DFT results

orthorhombic nickel subsulfide (Ni$_{3}$S$_{2}$) (Cmcm, orthorhombic) | HSE | maximum magnitude of the atomic-sphere moment μ(Ni) 1.12 Bohr magnetons